DFT results

Cu$_{2}$MgO$_{4}$ [#88], (211) surface plane, Cu-terminated, with O beneath, from the bulk band edges by r²SCAN → electron affinity 5.86 eV
Al$_{2}$GeSe [#122], (001) surface plane, terminated by half a layer of Al, with GeSe beneath, from the bulk band edges by HSE06 → ionization potential 5.97 eV
GeSnTe$_{3}$ [#14] by r²SCAN+rVV10 → exfoliation energy without relaxing the layer 28.2 meV/Å², layer spacing in the crystal 7.62 Å, shortest contact between layers 3.67 Å
tetragonal dysprosium orthoniobate, zirconium substitutional on dysprosium (Zr$_{\mathrm{Dy}}$) by r²SCAN with HSE06 band edges (remark: further charges may be stable; 4f levels left out) → transition level above valence band (+1/0) 4.37 eV, transition level below conduction band (+1/0) 1.08 eV
Mg2B24C [P-4n2], (100) surface, ending in 2 B over 2 B and B and, on the other side, ending in Mg2C over 2 B by r²SCAN → mean surface energy 2.94 J/m², filled surface states above valence top 0.65 eV, empty surface states below conduction bottom 1.70 eV, mean tensile surface stress averaged over directions -0.4 N/m
marcasite chromium diantimonide, (110) surface plane, Sb-terminated, with Sb and 2 Cr beneath by r²SCAN → surface energy 1.05 J/m²
Pt$_{2}$S$_{6}$Ti [#12] by HSE06 → calculated layer band gap 1.60 eV
Ni$_{3}$S$_{16}$Ta$_{4}$ [#12], neutral sulfur vacancy (V$_{\mathrm{S}}$), site 4i at 0.43 0 0.31, S-rich by r²SCAN+rVV10 (remark: Another defect let the crystal relax to a form that is 6 meV per atom lower, so the crystal may be unstable, though in a metal so small a gain may come from the sampling of k-points) → unrelaxed formation energy 1.16 eV
AcCl$_{3}$ (actinium(III) chloride) [#176], self-trapped hole by r²SCAN+rVV10 → trapping energy 0.78 eV, level above valence band 2.50 eV, distortion energy 1.72 eV, hopping barrier 0.25 eV
CdInPS [R3m], Cd on In's site, in the growth that favours it most by r²SCAN+rVV10 with HSE06 band edges → formation energy with Fermi level in mid gap 0.63 eV
Li$_{3}$S$_{4}$TiTl [#215], magnesium substitutional on lithium (Mg$_{\mathrm{Li}}$), in the growth that favours it most by r²SCAN+rVV10 with HSE06 band edges → formation energy with Fermi level at valence band top (charge +1) -1.40 eV, formation energy with Fermi level at valence band top (charge 0) 1.38 eV, formation energy with Fermi level at valence band top (charge -1) 5.62 eV
W$_{0.75}$Ta$_{0.25}$S$_{2}$ [#160], random alloy by r²SCAN+rVV10 → volume 18.3 Å³ per atom
Y$_{2}$Mo$_{3}$O$_{12}$ (yttrium molybdate) [#113], hydrogen interstitial (H$_{\mathrm{i}}$) by r²SCAN with HSE06 band edges (remark: further charges may be stable) → zero phonon line (hole capture at charge 0) 3.32 eV, relaxation energy (hole capture at charge 0) 1.27 eV, mean phonon energy (hole capture at charge 0) 82 meV, classical barrier to nonradiative capture (hole capture at charge 0) 0.83 eV, emission peak if radiative (hole capture at charge 0) 2.05 eV, emission width at 300 K (hole capture at charge 0) 0.79 eV
AlB$_{6}$O$_{18}$Sr$_{6}$Y [#148], beryllium substitutional on boron (Be$_{\mathrm{B}}$), in the growth that favours it most by r²SCAN with HSE06 band edges → formation energy with Fermi level in mid gap 0.15 eV
C20H28CoNa2O26 [P-1], (110) surface, ending in HO3 over CH5O, from the bulk band edges by r²SCAN+U+rVV10 → electron affinity 4.15 eV
sphalerite zinc monoselenide, lithium substitutional on zinc neighboring a zinc vacancy (Li$_{\mathrm{Zn}}$–V$_{\mathrm{Zn}}$) by r²SCAN (remark: Li_Zn–v_Zn can rearrange into a lower defect) → transition level above valence band (-1/-2) 0.58 eV, transition level above valence band (-2/-3) 1.03 eV
Cu2O, Ni migration by the interstitial mechanism, cuprite, charge +1, unpaired electrons: 1 by HSE06 (remark: this method missed its lab check) → migration barrier (in all three dimensions) 0.34 eV
As$_{4}$Mg$_{5}$Rb$_{2}$ [#63], scandium substitutional on magnesium (Sc$_{\mathrm{Mg}}$), site 8f at 0 0.36 0.61, in the growth that favours it most by r²SCAN+rVV10 with HSE06 band edges (remark: further charges may be stable) → formation energy with Fermi level at valence band top (charge +1) -0.56 eV, formation energy with Fermi level at valence band top (charge 0) 1.17 eV, formation energy with Fermi level at valence band top (charge -1) 4.10 eV
orthorhombic ZnGeN2 [Pna21], N vacancy, site 4a at 0.1 0.14 0.39 by r²SCAN with HSE06 band edges (remark: further charges may be stable) → zero phonon line (hole capture at charge 0) 2.63 eV, relaxation energy (hole capture at charge 0) 0.55 eV, mean phonon energy (hole capture at charge 0) 54 meV, lower bound on the Huang Rhys factor (hole capture at charge 0) 10.4, classical barrier to nonradiative capture (hole capture at charge 0) 1.95 eV, emission peak if radiative (hole capture at charge 0) 2.08 eV
CaRh$_{2}$Ta [#123], (001) surface plane, terminated by half a layer of Ca, with Rh beneath by r²SCAN → surface energy 0.89 J/m²
Ca$_{5}$O$_{6}$V [#12], (10$\bar{1}$) surface plane, Ca5O6V-terminated, with Ca5O6V beneath, from the bulk band edges by HSE06 → electron affinity -0.58 eV
C10H8CoN6O4S2 [P-1], (100) surface, ending in H over CO (out of CH2O) and H, from the bulk band edges by r²SCAN+rVV10 → ionization potential 4.58 eV
wurtzite zinc monoxide, silver substitutional on zinc neighboring an oxygen vacancy (Ag$_{\mathrm{Zn}}$–V$_{\mathrm{O}}$) by PBE0 → transition level above valence band (+2/+1) 0.60 eV, transition level above valence band (+1/-1) 2.01 eV
GaPdSc [#62], (101) surface plane, Pd-terminated, with Sc$_{2}$Ga beneath by r²SCAN → work function 3.73 eV
double perovskite DyNbO$_{6}$Sr$_{2}$, vanadium substitutional on niobium by r²SCAN with HSE06 band edges (remark: further charges may be stable) → emission width at 300 K (hole capture at charge -1) 0.62 eV
BaMg$_{2}$Sb$_{2}$ [#164], potassium substitutional on barium (K$_{\mathrm{Ba}}$), in the growth that favours it most by r²SCAN+rVV10 with HSE06 band edges → formation energy with Fermi level at valence band top (charge 0) 0.51 eV, formation energy with Fermi level at valence band top (charge -1) 0.54 eV
N$_{4}$NbTi$_{3}$ [#221], (210) surface plane, Ti$_{2}$N$_{2}$-terminated, with TiNbN$_{2}$ beneath by r²SCAN → work function 2.95 eV
ordered CdTe$_{0.75}$Se$_{0.25}$ [#25], nitrogen substitutional on selenium (N$_{\mathrm{Se}}$), in the growth that favours it most by r²SCAN+rVV10 with HSE06 band edges → formation energy with Fermi level at valence band top (charge 0) 3.44 eV, formation energy with Fermi level at valence band top (charge -1) 3.48 eV
CaSn$_{0.75}$Rh$_{0.25}$O$_{3}$ [#62], random alloy by HSE06 → calculated band gap 1.37 eV
Ba$_{2}$CuGe$_{2}$O$_{7}$ [#113], (110) surface plane, GeO-terminated, with 2 O beneath, from the bulk band edges by r²SCAN → electron affinity 4.67 eV
GeP (germanium monophosphide) [#12] by r²SCAN+rVV10 → layer thickness between outermost nuclei 4.90 Å, layer spacing in the crystal 6.60 Å, shortest contact between layers 3.42 Å
ordered In$_{1.5}$Ga$_{0.5}$O$_{3}$ [#206], indium vacancy (V$_{\mathrm{In}}$), in the growth that favours it most by r²SCAN with HSE06 band edges → formation energy with Fermi level at valence band top (charge +3) 2.93 eV, formation energy with Fermi level at valence band top (charge +2) 3.06 eV, formation energy with Fermi level at valence band top (charge +1) 4.01 eV, formation energy with Fermi level at valence band top (charge 0) 5.34 eV, formation energy with Fermi level at valence band top (charge -2) 9.11 eV, formation energy with Fermi level at valence band top (charge -3) 11.27 eV